Simulation summary

Experimentally, unstrained RuGa2 (Fddd) has a band gap of 0.42 eV. We ran HSE06 on orthorhombic RuGa2 in Fddd, No. 70 (on the lattice of FeGa2) and found that its computed bandgap energy is 0.8 eV.
When BaMn2F6 in P-31m is calculated with r2SCAN, the ΔEf is -3.3 eV per atom.